Computed values

When Mg on a lattice site (MgSi) in diamond cubic Si (global-minimum configuration found for each charge state) is calculated with DD-r2SCAN, the minimum principal component of the elastic dipole tensor, charge state -1, Fermi level at the valence band maximum (positive for expansion) is 2.3 eV, the intermediate principal component of the defect elastic dipole in charge state -1, Fermi energy at the valence-band maximum, positive for a defect that expands the host is 9.2 eV and the largest principal value of the elastic dipole tensor in charge state -1 with the Fermi level at the VBM (positive for lattice expansion) is 9.2 eV. When the reaction MoCl5 → MoCl4* + Cl* at a full inhibitor layer of 1,2,4-triazole (bound by triazole → C2H3N3*; 2.6 per nm²), less one molecule per cell, on clean (110) facet of Mo (surface cell area 1.54 nm², p = 10 Pa) is calculated with transition-state theory on optB88-vdW//r2SCAN+rVV10 (remark: not checked against measurements; an upper limit; with estimated vibrations), the log10 of the probability of reaction per gas-surface collision at 400 °C is 0.0. We ran RPBE on r2SCAN geometries on interstitial Si in TiN (Fm-3m) (remark: not checked against measurements) and found that its E_sol(Si) vs. bulk Si is 7.71 eV. We ran HSE06 ΔSCF on r2SCAN geometries on an In atom (with a share of the trapped electrons; neighbours O at 2.12, 2.16, 2.24, 2.46 and 2.51 Å; nearest metal In at 2.81 Å; 3.75 Å from the defect) at interstitial H (charge -1; as a hydroxyl; nearest metals Ga at 2.3 Å, In at 2.4 Å, In at 2.6 Å, Zn at 2.7 Å and In at 2.7 Å) in amorphous oxide with a metal composition of In:Ga:Zn = 4:1:1 (remark: not checked against measurements; a learned potential made the glass; metals trap two of the electrons, and in HSE06 such forms are almost never as stable as charge +1; without the cell's charged background, about 0.2 eV higher per unit of positive charge) and found that its ΔBE(In 3d) relative to the In mean in the defect-free film is -0.48 eV. When an extra N atom in amorphous Ti42Si8N50 (mean over cells) is calculated with r2SCAN on a learned potential's geometries (remark: exchange with the host's own atoms wasn't searched, and may be easier; a learned potential made the glass), the mean hop length along the easiest endless path is 1.2 Å. We ran ωB97M-V//PBE0-D3(BJ) on the gas-phase reaction ReCp(CO)2(NH3) → ReCp(CO)(NH3) + CO (remark: not checked against measurements) and found that its enthalpy of bond dissociation at 298 K is 259.0 kJ/mol, its reaction Gibbs energy, Δ_rG, at T = 298 K and p = 1 bar is 211 kJ/mol, its reaction Gibbs energy, Δ_rG, at T = 500 K and p = 1 bar is 177 kJ/mol and its reaction Gibbs energy, Δ_rG, at T = 700 K and p = 1 bar is 144 kJ/mol. We ran HSE06 on r2SCAN+rVV10 geometries on an SnS-type monolayer of SnSe (at +1% biaxial strain, relaxed from a polar start) (remark: not checked against measurements) and found that its in-plane 2D electric polarization is 313 pC/m and its effective charge from the dipole moment per metal atom divided by its polar displacement is 4.7 e. When RuAl (CsCl prototype), Σ5 (310)[001] symmetric tilt GB, Al on Ru site (in place of an ruthenium atom 0.6 Å from the boundary plane, one antisite atom per 0.84 nm²) is calculated with r2SCAN meta-GGA (remark: not checked against measurements), the segregation energy relative to a substitutional site in bulk RuAl (negative = favorable segregation) is 0.19 eV. We ran ωB97M-V with measured sublimation enthalpies and rev-vdW-DF2's formation energy of the solid on the heterogeneous reaction Co(CO)4(gas) + SiH2Cl2(gas) → CoSi(solid) + 4 CO(gas) + 2 HCl(gas) (remark: this method missed its lab check) and found that its heat of reaction at 298 K (ΔH) is 0.27 eV. When the N_O defect in a-In-Ga-Zn-O with a cation ratio of In:Ga:Zn = 5:1:6 (O site, original bond lengths In–O 2.03 Å, Zn–O 2.05 Å, In–O 2.09 Å, Zn–O 2.44 Å, E_F at the CBM, referenced to ½N2 and ½O2) is calculated with HSE06 hybrid DFT (remark: a learned potential made the glass; not checked against measurements, and a related check on crystals missed; a single hole may be bound too weakly; one site in one model), the formation energy of the defect in the 0 charge state is 4.89 eV. We ran optB88-vdW//rev-vdW-DF2 on the surface reaction CH3CC* → CH2CC* + H* on the Ni-terminated δ-Ni2Si(100) surface (axes b < a < c) (remark: the same calculation in rev-vdW-DF2 missed its lab check) and found that its E_a from the adsorbed reactant is 1.00 eV. When the gas-phase reaction Hf(CH3O)3Cp + SiH(NH2)3 → HfH(CH3O)2Cp + Si(NH2)3(OCH3) (second reactant: a molecular model of a hydride on nitride; surface modeled: silicon nitride) is calculated with PW6B95-D3(BJ)//ωB97X-D3(BJ) (remark: not checked against measurements), the Δ_rH(298 K) is 34.5 kJ/mol. We ran transition-state theory on HSE06-D3(BJ)//r2SCAN+rVV10 on the reaction [C4H9O3P]H* + MoCl5 → [C4H9O3P]MoCl4* + HCl at a full inhibitor layer of butylphosphonic acid (bound by BuPO3H2 + OH* → PC4H10O3* + H2O; 5.6 per nm²), less one molecule per cell, on Cu2O(100) with 5.6 bridging OH per nm² (a model of copper's native oxide) (1.43 nm² cell, gas at 10 Pa) (remark: not checked against measurements; from a constrained structure, not a true saddle; its electronic state is in doubt; the adsorbed precursor is ionized, so this holds only at about one per cell; the reference layer relaxed to a lower form; the true top may be higher; with estimated vibrations) and found that its base-10 logarithm of the unimolecular rate constant from the adsorbed state in s⁻¹ at 400 °C is 0.6. We ran optB88-vdW//rev-vdW-DF2 on F_ad on the Ni/Si-terminated (111) facet of NiSi (remark: the same calculation in rev-vdW-DF2 missed its lab check) and found that its adsorbate binding energy (negative = attractive) is -5.64 eV and its formation energy relative to HF(g) and H2(g) is -1.84 eV. When Ru(CH3C(O)CHC(CH2)O)* → Ru* + CH3C(O)CHC(CH2)O* on Ru(10-11) is calculated with harmonic transition-state theory on rev-vdW-DF2 (remark: this method missed its lab check on barriers), the log10 k_fwd (s⁻¹) at 200 °C is 5.7, the log10 k_fwd (s⁻¹) at 300 °C is 7.0, the log10 k_fwd (s⁻¹) at 400 °C is 7.9 and the log₁₀(k_−1/s⁻¹), reverse step, per site with θ = 1 for each reacting adsorbate, T = 300 °C is 4.8. We ran HSE06 hybrid DFT on C on N's site next to a vacancy of N in wurtzite AlN (P63mc) (in its lowest form at each charge) (remark: not checked against measurements) and found that its shift of the defect formation energy on -1.5% hydrostatic volume change, q = +2, Fermi level pinned at the valence band maximum is 230 meV, its shift of the defect formation energy on +1.5% hydrostatic volume change, q = +2, Fermi level pinned at the valence band maximum is -233 meV, its ΔE_form (-2% biaxial strain, (001) plane, q = +2, E_F at VBM) is 211 meV, its ΔE_form (+2% biaxial strain, (001) plane, q = +2, E_F at VBM) is -279 meV, its formation enthalpy change of the defect in charge state +2 with uniaxial loading along [100] to -1% strain, preferred orientation, Fermi energy at the valence-band edge is 21 meV and its formation enthalpy change of the defect in charge state +2 with uniaxial loading along [100] to +1% strain, preferred orientation, Fermi energy at the valence-band edge is -49 meV. We ran ωB97M-V//ωB97X-D3(BJ) on the gas-phase dissociation InMe(OMe) → InMe + OCH3 (remark: not checked against measurements) and found that its energy required to break the bond at T = 0 K is 1.79 eV. When an unsupported 6-cation-layer HfO2 (001) slab cleaved from the monoclinic P21/c phase (1 HCl adsorbed on each surface per 26 Å² cell) is calculated with one-shot HSE06 on r2SCAN+rVV10 orbitals and geometries (remark: not checked against measurements), the specific surface energy (mean of both faces, relative to the crystal and free HCl at 0 K) is 0.5 J/m2, the ΔE vs. bulk m-phase (P21/c) and free HCl at 0 K is 126.7 meV per cation and the ΔE_ads per HCl vs. the bare slab (exothermic if negative) is -1.900 eV. We ran r2SCAN meta-GGA on an In atom (bonded to 5 O; 2.95 Å from the defect) at interstitial H (charge +1; as a hydroxyl; nearest metals Ga at 2.5 Å, Ga at 2.5 Å, Zn at 2.6 Å, In at 2.9 Å and In at 3.2 Å) in amorphous InGaZnO4 of low density (4.75 g/cm³) (remark: not checked against measurements; a learned potential made the glass; the structure isn't a minimum in HSE06; without the cell's charged background, about 0.2 eV higher per unit of positive charge; with the core hole its sign may differ) and found that its In 1s BE shift (initial state only) vs. mean In BE of the defect-free film is 0.36 eV and its initial-state In 1s core-level shift (CLS) from the same atom's binding energy in the pristine structure is 0.17 eV. When the aqueous cleavage of the Si-O bond of Si(OSiH3)(OH)F-OSiH3 (a cluster model of SiO2) by OH⁻ (3 further explicit waters, etchant at 1 mol/L, associative path) is calculated with DLPNO-CCSD(T)/CBS//B3LYP-D4 plus ωB97M-V/SMD solvation (remark: this method missed its lab check; the change with temperature is unreliable), the log10 of the Eyring rate constant per bond (s⁻¹) at 80 °C and 1 M etchant is 2.4. When an unsupported 6-cation-layer HfO2 (001) slab cleaved from the monoclinic P21/c phase (2×1 cell, bare, doped with 2 Gd for Hf and 1 O vacancy per 53 Å² cell, dopants in the middle layers) is calculated with r2SCAN+rVV10 (remark: not checked against measurements; the doped film is only metastable; the k-mesh can miss a band edge; 4f levels left out), the ionization energy (IE) on the side with the higher vacuum energy is 7.42 eV, the ionisation energy on the lower-vacuum-level side is 6.89 eV, the electron affinity (EA) at the higher-vacuum-level face is 3.78 eV, the electron affinity relative to the lower of the film's two vacuum levels is 3.25 eV and the calculated bandgap energy (counting any surface states) is 3.6 eV. We ran CCSD(T)//ωB97X-D3(BJ) on the Br-loss channel forming YO⁻ in DEA to gaseous YOBr (remark: not checked against measurements) and found that its 0 K thermochemical limit for the reaction is 2.65 eV. When the Nb + Xe system (two neutral atoms in free space) (classical trajectories on the repulsive branch of the lowest potential curve found, at the stated c.m. energy) is calculated with scalar-relativistic ωB97M-V (remark: not checked against measurements), the momentum-transfer cross section at 100 eV is 5.89 Å², the momentum-transfer cross section at 300 eV is 3.63 Å², the momentum-transfer cross section at 1000 eV is 1.94 Å² and the momentum-transfer cross section at 3000 eV is 1.04 Å². We ran DFT-LDA on wurtzite Al0.67Sc0.33N with Ca on 2.08% of the cation sites and O on 2.08% of the anion sites (0 GPa, Al31Sc16CaN47O quasirandom supercell, single configuration, one polar domain) (remark: not checked against measurements) and found that its e33 piezoelectric coefficient is 3.05 C/m², its e31 piezoelectric coefficient is -0.82 C/m², its e15 piezoelectric coefficient is -0.27 C/m² and its e31,f is -3.28 C/m². We ran r2SCAN meta-GGA on wurtzite Al0.83Sc0.17N with 4.17% Lu on the cation sublattice (zero stress, one Al38Sc8Lu2N48 SQS supercell, best unconstrained minimum-energy path found for switching 48 f.u.) (remark: not checked against measurements) and found that its activation barrier for ferroelectric switching is 71.7 meV per formula unit. We ran r2SCAN meta-GGA on a Ca substitutional on Si (CaSi) in zincblende SiC (q = -1, spin S = 1/2) and found that its on-site force constant of Ca along the softest direction is 14.8 eV/Å², its Ca self-force constant in the principal direction of intermediate stiffness is 14.8 eV/Å² and its on-site force constant of Ca along the stiffest direction is 17.2 eV/Å². We ran RPBE on Nb at the Mo(110)/TiN(111) coincidence interface with Ti-terminated TiN (area per solute 0.98 nm², supercell with 14:13 surface cells, rotation angle 0.8°, in-plane strains in TiN of 0.2% and -2.7%) (remark: the same calculation in r2SCAN missed its lab check; an idealized interface, with no sites tried inside the TiN) and found that its free-surface minus interface segregation energy per solute atom (Rice-Wang, negative = embrittling), with the solute on the TiN fracture surface is 1.69 eV. When tantalum on the boron site in freestanding monolayer h-BN is calculated with rev-vdW-DF2 (remark: depends on the cell's size; not checked against measurements), the formation energy of the neutral defect with respect to body-centered cubic tantalum and α-boron is 6.52 eV. When HCHO* → HCO* + H* on Rh(211) is calculated with harmonic transition-state theory on optB88-vdW//rev-vdW-DF2 (remark: the same calculation in rev-vdW-DF2 missed its lab check on barriers), the log10 k_fwd (s⁻¹) at 200 °C is 11.4, the log10 k_fwd (s⁻¹) at 300 °C is 11.7, the log10 k_fwd (s⁻¹) at 400 °C is 11.9, the log₁₀(k_−1/s⁻¹), reverse step, per site with θ = 1 for each reacting adsorbate, T = 300 °C is 8.2 and the log10 of the probability of reaction per surface impingement from the gas at 300 °C is 0.0. When the reaction Al(CH3CH(CH2)CH3)2(dmap)* → Al(CH3CH(CH2)CH3)2* + dmap* on Al/Ni-terminated NiAl(110) (dmap: 1-dimethylamino-2-propoxide) is calculated with RPBE//rev-vdW-DF2 (remark: only an estimate, as no saddle converged), the apparent activation energy relative to the gas-phase reactant is 1.12 eV. We ran r2SCAN on r2SCAN+rVV10 geometries on an O atom (in CO2; bonded to C) of reacted CO2 (turned into C2H3O2 (with CH3 from the slab, on Si)) on amorphous SiO2 bearing 4.1 silicon-bound CH3 groups per square nanometer (areal coverage of 0.69 per square nanometer) (remark: one small patch, and a learned potential made the glass; other products may be lower) and found that its ground-state Bader charge of O is -1.20 e, its Bader charge on core-ionised O, counting the hole's positive charge is -0.67 e and its ΔN_Bader of the adsorbate (core-hole state minus ground state, overestimates charge transfer) is 0.39. We ran PBE0-D3(BJ)//ωB97X-D3(BJ) on gaseous Rh(EtCp)(C2H4)2 (name: (ethylcyclopentadienyl)bis(ethylene)rhodium) (remark: not checked against measurements) and found that its vertical ionization energy is 7.12 eV and its adiabatic ionisation energy is 6.67 eV.